trigonal Zn4As8O7 in P3 (carriers: electrons) was studied in HSE06 (remark: or more), where its HSE06 conduction-band effective mass in the heavy-mass direction equals 50 mₑ.
Within HSE06, monoclinic ordered Ge0.5Si0.5As in Pm (carriers: electrons) (remark: or more) is found to have a HSE06 conduction-band effective mass in the heavy-mass direction of 50 mₑ.